We ran r2SCAN+rVV10//rev-vdW-DF2 on the reaction of adsorbed H₂ with adsorbed F to give adsorbed HF and adsorbed H on Mo(110) pre-covered with 10.7 F atoms per nm² (A = 1.12 nm²) (remark: the same calculation in rev-vdW-DF2 missed its lab check on clean surfaces' barriers; the layer has a lower arrangement that the search missed; the clean surface's value is doubtful) and found that its transition-state energy relative to that on the clean surface, both referenced to the gas phase is 0.62 eV.

When an O atom (bonded to 1 In and 2 Ga; 3.15 Å from the defect) at interstitial H (charge -1; as a hydroxyl; nearest metals In at 2.6 Å, In at 2.6 Å, In at 3.2 Å, Ga at 3.3 Å and Zn at 3.7 Å) in amorphous multicomponent oxide with In, Ga and Zn cations in a mole ratio of 3:1:1 is calculated with r2SCAN meta-GGA (remark: not checked against measurements; a learned potential made the glass; metals trap two of the electrons, and in HSE06 such forms are almost never as stable as charge +1; without the cell's charged background, about 0.2 eV higher per unit of positive charge; with the core hole its sign may differ), the ΔE_B(O 1s, initial state) with respect to the pristine-film O average is 0.13 eV and the O 1s binding energy shift in the initial-state approximation, relative to the same atom without the defect is -0.06 eV.